First-principles data

When tetragonal Co4PtNi4 [I4/mmm, #139] ([100] axis strained uniaxially by +2.4%) is calculated with EAM (force field), the E_strain is 3.262 meV atom⁻¹ and the stress along the uniaxial loading direction (positive for tension) is 3.661 GPa. When tetragonal carbon diselenide [P42/mnm, #136] is calculated with r2SCAN+D3(BJ) (remark: doubtful: two programs disagree under rVV10), the VRH Poisson's ratio is 0.327. We ran PBEsol on orthorhombic HfZrTa2NbC5 [Imm2, #44] (biaxial ε_∥ = +3%, (001) plane) and found that its average DOS within approximately ±0.2 eV of the Fermi level is 0.317 states/eV per atom, its E_strain is 38.53 meV atom⁻¹ and its average in-plane stress (tensile positive) is 17.04 GPa. When rhombohedral Ba6Ni5O15 [R32, #155] (at 3 gigapascals) is calculated with HSE06, the highest spin magnetic moment among all atomic sites is 1.695 μB. We ran MACE-MPA-0 (machine-learned potential) on trigonal NaPtO6I [P312, #149] and found that its mean atomic volume is 13.9 Å3/atom. When AgLiMnAsTe4 [I-4] is calculated with BEEF-vdW, the mean atomic volume is 32.4 Å3/atom. We ran PBEsol on orthorhombic BaSrMg2In6 [C222, #21] (biaxial ε_∥ = -3%, (001) plane) and found that its average DOS within approximately ±0.2 eV of the Fermi level is 0.321 states/eV per atom, its E_strain is 14.64 meV atom⁻¹ and its average in-plane stress (tensile positive) is -2.975 GPa. When tetragonal Hf8Ru3Pt [P4/mmm, #123] is calculated with PET-OMat-S (machine-learned potential), the lowest zone-centre optic mode frequency (negative when imaginary) is 30.34 cm⁻¹. When hexagonal TiNi5 [P63/mmc, #194] is calculated with LDA (remark: doubtful: it includes the strain energy of another functional's geometry), the relative energy vs. the Cmmm polymorph is 130.6 meV atom⁻¹. We ran rev-vdW-DF2 on monoclinic aluminum chloride [P21/c, #14] (at 8 gigapascals) and found that its reciprocal of the direction-averaged inverse hole effective mass is 1.255 m0. We ran PBEsol on rhombohedral Gd2Rh3Al [R-3m, #166] (at 2.5 gigapascals) and found that its unit-cell edge length a is 5.546 Å, its lattice constant c is 11.62 Å, its density ρ is 10.46 g/cm³, its mean nearest-neighbour distance is 2.629 Å, its min. Rh–1NN distance is 2.513 Å and its distance from rhodium to the furthest atom in its first coordination sphere is 3.154 Å. When triclinic C2H6N10O2 [P-1, #2] (+2% (001) biaxial strain, out-of-plane dimension fixed) is calculated with TASK (remark: doubtful), the electron band mass is 5.87 m0. When EuCa6 [R-3] (-1.2% biaxial strain in the (0001) plane) is calculated with PBEsol, the unit-cell edge length a is 15.94 Å, the lattice constant c is 3.725 Å, the density ρ is 2.386 g/cm³, the mean nearest-neighbour distance is 3.684 Å, the min. Eu–1NN distance is 3.684 Å and the distance from europium to the furthest atom in its first coordination sphere is 3.725 Å. When cubic LiLuNiGe [F-43m, #216] is calculated with PBEsol, the lowest zone-centre optic mode frequency (negative when imaginary) is 163.2 cm⁻¹. We ran TASK on orthorhombic phosphorus [Immm, #71] (at 4 gigapascals) and found that its calculated E_g is 0.00 eV. Experimentally, P (black phosphorus, Cmce) at ambient pressure has a band gap of 0.3 eV (bulk). When tetragonal ordered NaBr0.5I0.5 [P4/mmm, #123] is calculated with PET-OMat-S (machine-learned potential), the G_VRH is 9.10 GPa, the E_Hill is 22.58 GPa, the second-order elastic constant C11 is 26.65 GPa, the second-order elastic constant C12 is 10.26 GPa, the second-order elastic constant C13 is 6.58 GPa and the second-order elastic constant C33 is 30.71 GPa.